DFT results

crystal, symmetry, functional, result
ZnInGaTe3S, P1, r2SCAN+rVV10, average Bader volume of Zn 16.2 Å3; average Bader volume of In 22.8 Å3; average Bader volume of Ga 16.6 Å3; average Bader volume of Te 40.2 Å3; average Bader volume of S 30.5 Å3
C26H18Cl6N2O2, "P-1, triclinic", r2SCAN+rVV10, average Bader volume of C 10.2 Å3; average Bader volume of H 6.4 Å3; average Bader volume of O 13.3 Å3; average Bader volume of N 16.0 Å3; average Bader volume of Cl 30.2 Å3
TaLu3O7, "Pnma, orthorhombic", DFT-r2SCAN, average Bader volume of Lu 12.1 Å3; average Bader volume of Ta 8.7 Å3; average Bader volume of O 13.5 Å3
AuCuPd2, "R3m, rhombohedral", DFT-r2SCAN, average Bader volume of Pd 15.5 Å3; average Bader volume of Cu 11.7 Å3; average Bader volume of Au 16.8 Å3